First-principles data

the study of adsorption in HSE06+D4 (starting from r2SCAN's structures) predicts that a (2 1 0) slab of orthorhombic Ba2MnO3 (No. 62) has a HSE06+D4 adsorption energy of hydrogen of -0.02 eV.
the study of adsorption in HSE06+D4 (starting from r2SCAN+rVV10's structures) predicts that a (0 0 1) slab of orthorhombic divanadium pentoxide (No. 59) has a HSE06+D4 adsorption energy of hydrogen of -0.80 eV.
the study of adsorption in HSE06+D4 (starting from r2SCAN's structures) gives the (010) surface of BeZnSi2As4 (Pc) a HSE06+D4 adsorption energy of hydrogen of -0.34 eV.
the study of adsorption in HSE06+D4 (starting from r2SCAN's structures) predicts that a (0 1 0) slab of monoclinic LiCu3BeSi2SeS6 (No. 9) (slab: large) (remark: at this coverage) has a HSE06+D4 adsorption energy of hydrogen of -0.06 eV.
the study of adsorption in HSE06+D4 (starting from r2SCAN's structures) predicts that the (001) surface of CaAgTlIn (Pnma) has a HSE06+D4 adsorption energy of hydrogen of 0.02 eV, a CO adsorption energy (HSE06+D4) of -0.70 eV and a ΔΔE_ads(H − CO) with the D4-corrected HSE06 hybrid functional of 0.72 eV.
the study of adsorption in HSE06+D4 (starting from r2SCAN's structures) gives a (1 0 0) slab of cubic ZnNb4S8 (No. 216) a HSE06+D4 adsorption energy of hydrogen of -0.27 eV.
the study of adsorption in HSE06+D4 (starting from r2SCAN's structures) gives a (0001) slab of hexagonal Ti2ON (No. 194) a HSE06+D4 adsorption energy of hydrogen of -1.42 eV.
the study of adsorption in HSE06+D4 (starting from r2SCAN's structures) gives a (11-20) slab of rhombohedral Sr4IrO6 (No. 167) a HSE06+D4 adsorption energy of hydrogen of -1.12 eV.
the study of adsorption in HSE06+D4 (starting from r2SCAN's structures) gives the (01-12) surface of ScNb2C3 (P-3m1) a HSE06+D4 adsorption energy of hydrogen of -0.86 eV.
the study of adsorption in HSE06+D4 (starting from r2SCAN's structures) predicts that the (0001) surface of Cu4S3 (R-3m) has a HSE06+D4 adsorption energy of hydrogen of -0.33 eV.
the study of adsorption in HSE06+D4 (starting from r2SCAN's structures) gives the (0001) surface of AuHf8C4SeBr7 (P3m1) a HSE06+D4 adsorption energy of hydrogen of -1.08 eV, an OH adsorption energy (HSE06+D4) of -0.16 eV and a ΔΔE_ads(H − OH) with the D4-corrected HSE06 hybrid functional of -0.92 eV.
the study of adsorption in HSE06+D4 (starting from r2SCAN's structures) predicts that the (10-1) surface of Pt4B3 (C2/c) has a HSE06+D4 adsorption energy of hydrogen of -0.97 eV.
the study of adsorption in HSE06+D4 (starting from r2SCAN+rVV10's structures) gives a (1 0 0) slab of orthorhombic K2Pt2V2OS7 (No. 31) (slab: large) a HSE06+D4 adsorption energy of hydrogen of 0.14 eV.
the study of adsorption in HSE06+D4 (starting from r2SCAN's structures) predicts that a (1 0 0) slab of orthorhombic perovskite strontium zirconium trioxide (No. 62) has a HSE06+D4 adsorption energy of hydrogen of 0.82 eV.
the study of adsorption in HSE06+D4 (starting from r2SCAN's structures) gives a (11-20) slab of rhombohedral Sr4PbO6 (No. 167) (slab: large) a HSE06+D4 adsorption energy of hydrogen of -0.89 eV.
the study of adsorption in HSE06+D4 (starting from r2SCAN's structures) predicts that the (010) surface of Y23Fe8SbO48 (P1) (slab: large) (remark: on one of two sides that nearly tie) has a HSE06+D4 adsorption energy of hydrogen of -0.30 eV.